First-principles data

DFT (PBE) run on NbSe₂F (#38) (remark: doubtful: it includes the strain energy of another functional's geometry) finished: heat of formation = -1.15 eV/atom
r2SCAN meta-GGA run on PbMgSSe (#25) finished: heat of formation = -0.94 eV/atom
DFT (PBE) run on SnGe3 (C2/m) finished: heat of formation = 0.04 eV/atom
DFT-LDA run on SnGeBi4Se8 (C2/m) (remark: doubtful: it includes the strain energy of another functional's geometry) finished: heat of formation = -0.30 eV/atom
DFT (PBE) run on MoSeO₆ (#31) (remark: doubtful: it includes the strain energy of another functional's geometry) finished: heat of formation = -0.96 eV/atom
DFT-LDA run on WTiMo₂Te₈ (#156) (remark: doubtful: it includes the strain energy of another functional's geometry) finished: heat of formation = -0.31 eV/atom
vdW-DF-C09 run on GeSi2O6 (C2) finished: heat of formation = -2.39 eV/atom
DFT-LDA run on TaCoAl (#65) (remark: doubtful: it includes the strain energy of another functional's geometry) finished: heat of formation = -0.23 eV/atom
revTPSS run on WC-type tantalum arsenide finished: heat of formation = -0.62 eV/atom
rev-vdW-DF2 run on bismuth oxysulfide (Bi₂O₂S) (#160) finished: heat of formation = -0.90 eV/atom
r2SCAN+rVV10 run on MgFe₂B₂ (#139) (remark: not the ground state; doubtful: it includes the strain energy of another functional's geometry) finished: heat of formation = -0.09 eV/atom
DFT (PBEsol) run on ZrNbCl6 (Fm-3m) finished: heat of formation = -1.39 eV/atom
DFT (PBEsol) run on VNbMo₂O₁₀ (#99) (remark: doubtful: it includes the strain energy of another functional's geometry) finished: heat of formation = -2.26 eV/atom
r2SCAN+SOC run on Ca4Bi2PN (Amm2) (remark: doubtful: it includes the strain energy of another functional's geometry) finished: heat of formation = -0.89 eV/atom
r2SCAN meta-GGA run on vanadium nitride (VN) (#194), P63/mmc before relaxation (remark: doubtful: it includes the strain energy of another functional's geometry) finished: heat of formation = -1.28 eV/atom [expt.: VN (Fm-3m): formation enthalpy -217.2 kJ/mol (298 K)]
rVV10 run on zinc-blende silicon carbide finished: heat of formation = -0.27 eV/atom [expt.: formation enthalpy -62.7 kJ/mol, or -0.325 eV/atom (3C, 298 K)]